DFT results

aqueous cleavage of the Si-H bond of SiH(SiH3)2-H (a cluster model of silicon) by OH⁻ with N(CH3)4⁺, reactants plus 3 explicit H2O, preformed etchant complex conc. 1 M, associative mechanism
functional: r2SCAN-D4/SMD//B3LYP-D4
remark: this method missed its lab check; rough, as its top isn't a saddle
Gibbs energy barrier at 25 °C (largest rise from the reactants or any minimum reached first): 66.9 kJ/mol
log10 of the Eyring rate per bond in s⁻¹ (25 °C, 1 mol/L of preassociated etchant): 1.1

Si(NH2)3-NHSiH3 + H2SO4 reaction in water (Si–N bond breaking, silicon nitride cluster model), reactants plus 3 explicit H2O, preformed etchant complex conc. 1 M, associative mechanism
functional: PBE0-D3(BJ)/SMD//B3LYP-D4
remark: this method missed its lab check; probably overstates the barrier, as another protonated group would leave first; ωB97M-V's Si-N barriers are far below those from measured etch rates
Gibbs energy barrier at 25 °C (largest rise from the reactants or any minimum reached first): 59.2 kJ/mol
log10 of the Eyring rate per bond in s⁻¹ (25 °C, 1 mol/L of preassociated etchant): 2.4

the aqueous cleavage of the Si-P bond of SiH2(OH)-PH2 (a cluster model of phosphorus-doped silicon) by HF, 3 further explicit waters, etchant at 1 mol/L, an alternative to the lowest path found, associative path
functional: PBE0-D3(BJ)/SMD//B3LYP-D4
remark: this method missed its lab check
Gibbs energy barrier at 25 °C (largest rise from the reactants or any minimum reached first): 58.0 kJ/mol

wet-etch step in which aqueous H2PO4⁻ breaks the Zr-O bond of the ZrO2 cluster model Zr(OH)3-OZr(OH)3, extra explicit waters: 3, etchant: 1 M, path: new group binds to the metal first
functional: ωB97M-V/SMD//B3LYP-D4
remark: this method missed its lab check; the metal has fewer neighbors than in many solids, so may react far more easily than its film; the metal may hold too few waters; ωB97M-V's barriers on metals are below measured ones; forms with a further bridge, which can be much lower, were left out
Gibbs energy barrier at 25 °C (largest rise from the reactants or any minimum reached first): 54.0 kJ/mol
log10 of the Eyring rate per bond in s⁻¹ (25 °C, 1 mol/L of etchant): 3.3